Simulation summary

With r2SCAN+D4, we obtain for the (0001) facet of zirconium niobium telluride (ZrNb2Te6) (space group P-31m) a surface energy of 0.2 J/m². With r2SCAN+rVV10, we obtain for the (021) facet of ordered K0.5Na1.5Al2Se3 (space group C2/m) a surface energy of 0.5 J/m². Calculations on the (0001) facet of Cr8InY7Te8O48 (space group P-1) with r2SCAN+U yield a surface energy of 1.5 J/m². With r2SCAN, we obtain for the (110) facet of scandium aluminum carbide (Sc3AlC4) (space group Immm) a surface energy of 1.6 J/m². Calculations on the (001) facet of thallium copper sulfide (TlCu3S2) (space group C2/m) with r2SCAN+rVV10 yield a surface energy of 0.3 J/m². Calculations on the (112) facet of potassium barium strontium oxide (KBa7Sr8O16) (space group C2/m) with r2SCAN yield a surface energy of 0.7 J/m². Calculations on the (120) surface of Hg2TeS (space group Pna21) with r2SCAN+rVV10 yield a surface energy of 0.3 J/m². With r2SCAN, we obtain for the (331) surface of Pt7Au (space group Fm-3m) a surface energy of 1.8 J/m². Calculations on the (0001) facet of bismuth indium sulfide (Bi3In3S8) (space group R-3m) with r2SCAN+rVV10 yield a surface energy of 0.2 J/m². Calculations on the (10-14) surface of Ta6C3N (space group R3) with r2SCAN yield a surface energy of 2.9 J/m². With r2SCAN, we obtain for the (10-10) facet of intermetallic Hf5Ga3 (space group P63/mcm) a surface energy of 2.1 J/m². With r2SCAN, we obtain for the (110) facet of indium tin oxide (In2SnO5) (space group Cmcm) a surface energy of 0.8 J/m². With r2SCAN+rVV10, we obtain for the (110) facet of GaSb2Te (space group P4/mmm) a surface energy of 0.4 J/m². Calculations on the (10-11) surface of RbCeTe2 (space group R-3m) with r2SCAN yield a surface energy of 0.4 J/m². Calculations on the (111) facet of zirconium copper silicide (Zr4CuSi) (space group P4/mcc) with r2SCAN yield a surface energy of 1.9 J/m². With r2SCAN, we obtain for the (401) facet of calcium gadolinium beryllium oxide (CaGd2BeO5) (space group Pna21) a surface energy of 1.4 J/m². With r2SCAN+rVV10, we obtain for the (110) facet of barium gallium aluminum sulfide (BaGaAlS4) (space group Fddd) a surface energy of 0.6 J/m². With r2SCAN+rVV10, we obtain for the (01-15) facet of P4O9 (tetraphosphorus nonaoxide) (space group R-3c) a surface energy of 0.2 J/m². With r2SCAN, we obtain for the (001) facet of copper aluminum germanide (Cu15Al4Ge) (space group P4/mmm) a surface energy of 1.4 J/m². With r2SCAN, we obtain for the (10-11) facet of intermetallic La3Pt2 (space group R-3) a surface energy of 0.8 J/m². With r2SCAN, we obtain for the (111) facet of intermetallic CaAg5In (space group Pnma) a surface energy of 0.8 J/m². With r2SCAN+rVV10, we obtain for the (331) surface of Mg3CdS4 (space group P-43m) a surface energy of 0.9 J/m². Calculations on the (221) facet of intermetallic ScNi3 (space group Pm-3m) with r2SCAN yield a surface energy of 2.1 J/m². Calculations on the (112) surface of CaPtZn2 (space group Cmcm) with r2SCAN yield a surface energy of 0.9 J/m².